Calculated properties

La1 S2 U1 [R-3m] by r2SCAN -> ρ 7.65 g/cc, crystal binding energy relative to isolated atoms 5.90 eV atom⁻¹, Fermi-level density of states 0.59 per eV per atom
ordered In0.8Ga0.2Te [Cmcm] by r2SCAN+rVV10 -> ρ 5.56 g/cc, decomposition energy ΔEd (compound minus competing phases) 8 meV per atom, crystal binding energy relative to isolated atoms 3.04 eV atom⁻¹